DFT results

At the ωB97M-V//ωB97X-D3(BJ) level, gaseous V(O)H2 (name: dihydridooxovanadium) shows a V 3d character of the excess-electron orbital in the relaxed anion of 80 %, a V 4s character of the excess-electron orbital in the relaxed anion of 15 % and an rms radius of the added electron's orbital at the anion equilibrium geometry of 1.2 Å.

At the rev-vdW-DF2//r2SCAN+rVV10 level, acetone adsorbed on fluorinated monoclinic HfO2(-111), with 18.3 F per nm² (associative (non-dissociative) adsorption at 0.76 nm⁻²) (remark: not checked against measurements; the surface is metastable, as it has a lower form; a bond of the surface opens) shows an adsorption energy, negative when adsorption is favourable of -1.23 eV.

At the PBEsol on rescaled r2SCAN geometries level, a free-standing 1.09 nm thick (111) film of RuSi (space group Pm-3m) (13 atomic layers, both faces Si-terminated, 300 K, current along [10-1]) (remark: not checked against measurements) shows a width-normalised Sharvin conductance GSh/W of 7.09 G₀/nm, a G_ballistic/A of 0.503 ×10¹⁵ S/m², a ballistic conductance per unit area relative to bulk of 1.11 and a σ/σ_bulk (same constant τ) of 0.813.

At the r2SCAN level, Ge (space group Fd-3m) (compressed along the [110] axis, cell otherwise free to relax) shows a [001] lateral strain at a longitudinal compressive strain of 0.8% of 0.3 %, a [001] lateral strain at a longitudinal compressive strain of 2% of 0.7 %, a [001] lateral strain at a longitudinal compressive strain of 4% of 1.3 %, a [001] lateral strain at a longitudinal compressive strain of 6% of 1.9 %, a [001] lateral strain at a longitudinal compressive strain of 8% of 2.8 % and a [001] lateral strain at a longitudinal compressive strain of 10% of 3.5 %.

According to RPBE on r2SCAN geometries, Li migration by the vacancy mechanism in RuAl (space group Pm-3m) (on Ru's site, paired with a vacancy of Ru) (remark: not checked against measurements) has a vacancy–solute binding energy, positive for attraction of 0.23 eV.

At the PBEsol ΔSCF on r2SCAN geometries level, a Li–H defect pair (Li_{Zn}–H_{i}) in InGaZnO4 (space group P2/m) (Ga and Zn ordered in rows, charge 0, atom: O with 2 Ga at 1.87 Å, 1 Li at 1.90 Å and 1 Zn at 2.29 Å, 1.9 Å from the defect) (remark: such values missed their lab check) shows a ΔEB(O 1s) relative to the same site in the perfect lattice of -0.45 eV and an O 1s core-level shift with respect to the site-averaged pristine bulk value of -0.18 eV.

According to TASK on r2SCAN geometries, Ge (Fd-3m) with B on 1.56% of the Ge sites (6.8×10²⁰ cm⁻³) (periodic array of neutral dopants, at the undoped r2SCAN lattice, no spin-orbit coupling, conduction band edge taken at L) (remark: not checked against measurements) has an impurity scattering potential for holes (rms matrix element times cell volume) at q = 0.55 Å⁻¹ and 0.38 eV from the valence band edge of 42 eV Å³.

At the PBEsol level, the (21-34) twin boundary in hcp Zr (remark: not checked against measurements; may depend on the cell's size; the boundary is a wide layer) shows a work of separation, W_sep of 3.25 J/m2.

At the r2SCAN+rVV10 level, columnar-ordered In-substituted wurtzite AlN (In on 16.7% of cation sites, filled columns parallel to the c axis) (relaxed lattice, Al40In8N48 simulation cell) shows a volume per cation of 22.19 Å3, a unit-cell c/a ratio of 1.604 and a mean internal coordinate u of 0.3816.

According to r2SCAN+rVV10, tetrakis(dimethylamido)hafnium adsorbed on a full inhibitor layer of (dimethylamino)trimethylsilane (bound by SiMe3(NMe2) + H* → SiC3H9* + C2H7N; 0.7 per nm²) on methylated amorphous SiO2 (a model of SiOCH), with 2.8 Si-CH3 and 1.4 OH per nm² (1.45 nm² cell) (remark: one patch of a glass that a learned potential made; the slab may have a lower form) has a closest H···H contact between the adsorbed molecule and the surface of 2.27 Å, a height of the precursor Hf atom above the topmost heavy atom of the undisturbed layer of 0.1 Å and a Bader net charge of the adsorbate of 0.02 e.

At the RPBE//rev-vdW-DF2 level, the reaction Ti(C2H5)Br3* → Ti(C2H4)Br3* + H* on Al-terminated γ-TiAl(110) (remark: this method puts whole depositions too far uphill) shows a ΔrE for separately adsorbed species of 0.26 eV.

According to r2SCAN+rVV10//rev-vdW-DF2, dissociation of adsorbed SiBr2I into SiBrI* and Br* on Si-terminated t-WSi2(112) (tetragonal) (remark: not checked against measurements) has a ΔrE for separately adsorbed species of -0.60 eV.